Y3PS2 (space group P-3m1), (10-10) surface, 13.5 Å film by r2SCAN meta-GGA => average nearest-neighbor distance 2.710 Å, distance between the top and bottom atomic planes of the slab 12.34 Å, shortest nearest-neighbor distance 2.602 Å
PdAgF4 (space group #14), Pd_i^0 defect, 24 atoms/cell by r2SCAN meta-GGA (remark: doubtful: the average over energy may be far from the value at the Fermi level itself, and can even change the other way) => mean density of states in a window of roughly ±0.4 eV centred on EF 0.362 states/eV per atom
Nb2RhAl3 (space group #194), Nb_Rh^0 defect, 36 atoms/cell by TASK => mean density of states in a window of roughly ±0.4 eV centred on EF 0.544 states/eV per atom
Ag3AsO4 (space group #218), Ti_As defect, 1 in every 4 substituted by r2SCAN+SOC => substitutional energy -3.95 eV
Zn7S3Te2Se2 (space group Imm2) by HSE06 hybrid DFT => computed band-gap energy 1.64 eV
K2SCl6 (space group #225) by DFT (PBEsol) => Poisson's ratio (Hill) 0.269, polycrystalline longitudinal elastic wave velocity vl 3.422 km s⁻¹, transverse acoustic velocity vT in polycrystalline form 1.924 km s⁻¹, θD from elastic constants 218.2 K
Al2PAs, (110) film, about 8 Å thick by r2SCAN meta-GGA => electron affinity (EA) 4.20 eV
Nb2AuC (space group #160) by PET-OMat-S (machine-learned potential) => mean atomic volume 15.3 Å³/atom
BaPd2Al (100) surface (space group #59), film thickness 8.6 Å by r2SCAN meta-GGA => WF 3.01 eV
V3SnO8 (space group #1), Cr_V defect (site 3 of 3), 1 in every 9 substituted by HSE06 hybrid DFT => unit-cell edge length a 3.789 Å, unit-cell parameter b 6.387 Å, unit cell dimension c 6.558 Å, avg. dopant–NN distance (5 neighbors) 1.984 Å, per-atom volume change ΔV/V0 0.088 %
Fr2CoF6 (space group Fm-3m), Cs substituting for Fr, 12.5% Cs by r2SCAN meta-GGA (remark: doubtful: the cell may not be fully relaxed) => unit-cell edge length a 9.054 Å, avg. dopant–NN distance (12 neighbors) 3.216 Å, per-atom volume change ΔV/V0 -1.048 %
Ba4BiI5 (space group Immm) by MACE-MPA-0 (machine-learned potential) => isotropic shear modulus μ (Hill approximation) 6.88 GPa, Hill-averaged Young's modulus 18.00 GPa, Poisson's ratio (Hill) 0.307, polycrystalline longitudinal elastic wave velocity vl 2.325 km s⁻¹, transverse acoustic velocity vT in polycrystalline form 1.226 km s⁻¹, θD from elastic constants 110.4 K
monoclinic GaTe (space group C2/m), Sn substituting for Te (site 3 of 3), 1 in 18 by r2SCAN+D3(BJ) => computed widest DOS gap near the Fermi level EF 0.659 eV, computed HOMO-LUMO gap 0.000 eV; vs observed: undoped GaTe (layered, C2/m): band gap 1.66 eV (300 K)
CaYS2 (space group #194) by DFT (PBEsol) => mean atomic volume 21.3 Å³/atom
BaGeAs2 (space group I-42d), (110) surface, 10.5 Å film by r2SCAN meta-GGA => ionization energy 4.15 eV
CuInSn (101) surface (space group #131), film thickness 14.6 Å by HSE12 (remark: doubtful) => mean density of states in a window of roughly ±0.2 eV centred on EF 0.297 states/eV per atom